Calculated properties

Within PBEsol, tetragonal TiZr2C3 (I4/mmm) is found to have a density of states within about 0.2 eV of the Fermi level of 0.135 states/eV per atom, a Drude plasma energy (mean over directions) of 2.812 eV, a Drude plasma energy (in the basal plane) of 2.729 eV, a resistivity times mean free path, ρλ (mean over directions) of 34.40 10⁻¹⁶ Ω m², a resistivity times mean free path, ρλ (in the basal plane) of 36.52 10⁻¹⁶ Ω m² and a resistivity times mean free path, ρλ (along c) of 30.81 10⁻¹⁶ Ω m².
Ti2LiSb3 (P-4m2) (on the lattice of Ti2ZnSb3) was studied in PBEsol+SOC, where its density of states within about 0.2 eV of the Fermi level equals 0.784 states/eV per atom.
Within GFN1-xTB (tight binding), orthorhombic Si2Ge3C (Imm2) ((001)-plane biaxial strain: +1%, cell clamped out of plane) is found to have a density of states within about 0.2 eV of the Fermi level of 0.026 states/eV per atom, an energy relative to the unstrained cell of 2.355 meV/atom and a mean in-plane stress, positive in tension of 1.932 GPa.
Within HSEsol, trigonal SnCo2Ge2 (P-3m1) (at the lattice parameters of Co2GaGe2) is found to have a density of states within about 0.2 eV of the Fermi level of 0.248 states/eV per atom.
tetragonal AgY2Li (P4/mmm) was studied in HSE06, where its density of states within about 0.2 eV of the Fermi level equals 0.576 states/eV per atom, its mean Fermi velocity equals 5.362 10⁵ m/s, its shear modulus (Hill average) equals 26.33 GPa, its Young's modulus (Hill average) equals 66.10 GPa, its elastic constant C11 equals 74.23 GPa and its elastic constant C12 equals 37.39 GPa.
Within PBEsol, Ti3Si5 (P-62m) is found to have a density of states within about 0.2 eV of the Fermi level of 0.512 states/eV per atom.
tetragonal Hf2Ge (I4/mcm) (under +1.5% shear between [001] and [110]) was studied in HSE06, where its density of states within about 0.2 eV of the Fermi level equals 0.338 states/eV per atom, its energy relative to the unstrained cell equals 1.388 meV/atom and its shear stress equals 1.607 GPa.
trigonal Ge2Si3C3 (P3m1) was studied in GFN1-xTB (tight binding), where its density of states within about 0.2 eV of the Fermi level equals 0.232 states/eV per atom.
Within r2SCAN, BaNiAs (P-6m2) is found to have a density of states within about 0.2 eV of the Fermi level of 0.912 states/eV per atom and a mean Fermi velocity of 3.055 10⁵ m/s.
Within r2SCAN-L, orthorhombic AlSc3O (Pmmm) is found to have a density of states within about 0.2 eV of the Fermi level of 0.565 states/eV per atom.
Within PBEsol, orthorhombic PtNO2F6 (Cmmm) (under 1.5 GPa pressure) is found to have a density of states within about 0.2 eV of the Fermi level of 0.647 states/eV per atom, a spin polarisation near the Fermi level of -72.30 % and a largest spin moment on one atom of 0.450 μB.
Within r2SCAN, cubic TaSc3O (Pm-3m) is found to have a density of states within about 0.2 eV of the Fermi level of 1.323 states/eV per atom, a Drude plasma energy (mean over directions) of 3.429 eV and a resistivity times mean free path, ρλ (mean over directions) of 9.605 10⁻¹⁶ Ω m².
Within r2SCAN, TiMoSi2C4 (P3m1) (at 16 GPa) is found to have a density of states within about 0.2 eV of the Fermi level of 0.215 states/eV per atom.
Within LDA, orthorhombic Al2Ru3Si (Cmmm) is found to have a density of states within about 0.2 eV of the Fermi level of 0.585 states/eV per atom.
tetragonal GaPt2CdBa (I-4m2) was studied in r2SCAN+D3(BJ)-ATM, where its density of states within about 0.2 eV of the Fermi level equals 0.458 states/eV per atom.
tetragonal InNi5Te (P4/mmm) was studied in PBEsol, where its density of states within about 0.2 eV of the Fermi level equals 0.579 states/eV per atom, its shear modulus (Hill average) equals 47.71 GPa, its Young's modulus (Hill average) equals 130.1 GPa, its elastic constant C11 equals 188.3 GPa, its elastic constant C12 equals 136.0 GPa and its elastic constant C13 equals 144.6 GPa.
hexagonal ZnLu2C (P63/mmc) was studied in r2SCAN, where its density of states within about 0.2 eV of the Fermi level equals 0.926 states/eV per atom.
Within BEEF-vdW, tetragonal ScAsTe (P4/nmm) is found to have a density of states within about 0.2 eV of the Fermi level of 0.351 states/eV per atom.
TiMg2 (P6/mmm) was studied in r2SCAN (remark: doubtful: a missing or small moment may come from starting with too little spin, or none), where its density of states within about 0.2 eV of the Fermi level equals 1.274 states/eV per atom, its mean Fermi velocity equals 2.401 10⁵ m/s, its Drude plasma energy (mean over directions) equals 3.487 eV, its Drude plasma energy (in the basal plane) equals 2.880 eV, its Drude plasma energy (along c) equals 4.460 eV and its resistivity times mean free path, ρλ (mean over directions) equals 9.853 10⁻¹⁶ Ω m².
Within r2SCAN, orthorhombic PtRuMoTi (Pmmm) is found to have a density of states within about 0.2 eV of the Fermi level of 0.945 states/eV per atom, a mean Fermi velocity of 4.684 10⁵ m/s, a Drude plasma energy (mean over directions) of 6.746 eV and a resistivity times mean free path, ρλ (mean over directions) of 6.089 10⁻¹⁶ Ω m².
NiAs-type palladium monotelluride was studied in rev-vdW-DF2, where its density of states within about 0.2 eV of the Fermi level equals 0.542 states/eV per atom and its mean Fermi velocity equals 5.593 10⁵ m/s.
hexagonal W2N (ditungsten nitride) (P63/mmc) ((0001)-plane biaxial strain: +1.6%, cell clamped out of plane) was studied in HSE06, where its density of states within about 0.2 eV of the Fermi level equals 0.438 states/eV per atom, its energy relative to the unstrained cell equals 17.43 meV/atom and its mean in-plane stress, positive in tension equals 13.91 GPa.
Within MS1, TiMo2Cu (F-43m) is found to have a density of states within about 0.2 eV of the Fermi level of 1.080 states/eV per atom and a mean Fermi velocity of 2.658 10⁵ m/s.
Within r2SCAN+D3(BJ)-ATM+SOC, cubic InCuPdHf (F-43m) (under biaxial strain of +3% in the (110) plane) is found to have a density of states within about 0.2 eV of the Fermi level of 0.383 states/eV per atom, a mean Fermi velocity of 5.218 10⁵ m/s, an energy relative to the unstrained cell of 20.19 meV/atom and a mean in-plane stress, positive in tension of 6.173 GPa.
tetragonal RhCuMo2 (I4/mmm) was studied in LDA (VWN), where its density of states within about 0.2 eV of the Fermi level equals 1.130 states/eV per atom and its mean Fermi velocity equals 3.320 10⁵ m/s.
Pt2IrCu3 (P4/mmm) was studied in PBEsol+SOC, where its density of states within about 0.2 eV of the Fermi level equals 1.178 states/eV per atom.
Ca3AlO (Pm-3m) (-0.5% uniaxial strain along [110]) was studied in AM05, where its density of states within about 0.2 eV of the Fermi level equals 0.703 states/eV per atom.
tetragonal GaPt2Mg (P4/mmm) was studied in HSE06, where its density of states within about 0.2 eV of the Fermi level equals 0.185 states/eV per atom and its mean Fermi velocity equals 12.32 10⁵ m/s.
Ag2Br3Cl (Pm) was studied in rVV10+SOC, where its density of states within about 0.2 eV of the Fermi level equals 0.689 states/eV per atom.
trigonal Pt2TiS2Se4 (P3m1) (under biaxial strain of -0.5% in the (0001) plane) was studied in optB88-vdW, where its density of states within about 0.2 eV of the Fermi level equals 0.242 states/eV per atom.
tetragonal Mn2Sc3Mg (P4/mmm) was studied in PBEsol+SOC, where its density of states within about 0.2 eV of the Fermi level equals 1.240 states/eV per atom, its largest spin moment on one atom equals 1.828 μB and its largest orbital moment on one atom, in size equals 0.016 μB.
hexagonal CuY (P63/mmc) (at the lattice parameters of YPt) was studied in LDA, where its density of states within about 0.2 eV of the Fermi level equals 1.578 states/eV per atom, its mean Fermi velocity equals 2.165 10⁵ m/s and its largest spin moment on one atom equals 0.000 μB.